Crystal & Method & Result \\
\hline
Si$_{2}$Cl$_{6}$* on Si-terminated t-MoSi$_{2}$(112) & rev-vdW-DF2 & adsorption-induced change in zero-point energy 0.02 eV; net QTAIM charge on the adsorbate -0.08 e; ΔWF on adsorption, 1.24 nm² per adsorbate -0.10 eV; highest unscaled harmonic adsorbate frequency ω$_{max}$ 584 1/cm \\
CH$_{3}$NC(CH$_{3}$)NCH$_{2}$ adsorbate on Ru(0001) & rev-vdW-DF2 & adsorption-induced change in zero-point energy 0.05 eV; net QTAIM charge on the adsorbate -0.54 e; ΔWF on adsorption, 1.02 nm² per adsorbate -1.32 eV; highest unscaled harmonic adsorbate frequency ω$_{max}$ 3063 1/cm \\